Calculated properties

We ran r2SCAN+rVV10 on the band of the Si-O stretch of OH bonded to Si (mixed with the bend of OH bonded to Si; motion of the slab's own bonds; 5 modes per cell) at the reacting site before the step Y-O-H* + HfCl4 → Y-O-HfCl3* + HCl (earlier: YCp3 binds at O-H and loses Cp as CpH, then H2O replaces the grafted group's Cp with OH, releasing CpH (twice)) on α-cristobalite SiO<sub>2</sub>(101) with a single-silanol density of 4.9 nm⁻² (in-plane cell area of 1.6 nm²) (remark: such values missed their lab check in r2SCAN+rVV10; one OH had gained or lost an atom beforehand, which the equation doesn't show; noisy force constants) and found that its harmonic vibrational frequency of the band's lowest mode is 882 cm⁻¹, its ω<sub>harm</sub> (highest mode of the band) is 954 cm⁻¹, its vibrational wavenumber (harmonic, probing field normal to the surface) is 938 cm⁻¹ and its infrared absorption wavenumber (harmonic approx., in-plane field) is 907 cm⁻¹. We ran r2SCAN+rVV10 on the band of the antisymmetric deformation of CH3 bonded to C (mixed with the bend of CH bonded to two C and Ru; 3 modes per cell) at the reacting site after the step N-H* + Ru(EtCp)(dmpd) → N-Ru(EtCp)* + Hdmpd (dmpd = 2,4-dimethylpentadienyl) on β-Si<sub>3</sub>N<sub>4</sub>(0001) covered with NH<sub>2</sub> (6.0 nm⁻²) and NH (6.0 nm⁻²) (in-plane cell area of 1.5 nm²) (remark: such values missed their lab check in r2SCAN+rVV10; the product may have lower forms) and found that its harmonic vibrational frequency of the band's lowest mode is 1473 cm⁻¹, its ω<sub>harm</sub> (highest mode of the band) is 1493 cm⁻¹, its vibrational wavenumber (harmonic, probing field normal to the surface) is 1477 cm⁻¹ and its infrared absorption wavenumber (harmonic approx., in-plane field) is 1487 cm⁻¹.